Calculated properties

Compound & Case & Method & Remark & Si 2p3/2 core-level shift (CLS) referenced to Si with 2 N and 2 C bonded neighbours in an isolated SiMe2(NMe2)2 molecule [eV] \\
\hline
(101) face of alpha-cristobalite SiO$_{2}$ carrying 4.9 hydroxyls per square nanometre as single silanols & Si atom (in C2H7O2Si; bonded to O and 2 C, and to O of the surface) of the adsorbed product of the step O-SiMe2(NMe2)* + H2O2 → O-SiMe2(OOH)* + HNMe2 (earlier: SiMe2(NMe2)2 binds at O-H and loses NMe2 as HNMe2), 0.61 nm⁻² coverage & HSE06 ΔSCF on r2SCAN+rVV10 geometries & not checked against measurements; the product may have lower forms & 1.34 \\